Simulation summary

* TaSc₄P₄N in Immm, orthorhombic: vdW-DF2 (remark: doubtful: the cell and its end members may not have kept one structure) mixing energy relative to Sc₄TaN₅ and Sc₄TaP₅ in the Immm structure 153.6 meV/atom